cubic Y2O3 [Ia-3], Ca on Y's site next to N on O's site, charge +2, spin 1, on the Y site with 6 O at a mean 2.28 Å, about C1 symmetry, nucleus: Y with 6 O at 2.13 to 2.62 Å, 3.37 Å from the atom with the most spin | PBEsol on HSE06 geometries (remark: the isotropic part lacks core polarization) | isotropic hyperfine constant a of yttrium-89: -3.13 MHz | A_dip(⁸⁹Y) (A∥ = A_iso + 2A_dip): -0.67 MHz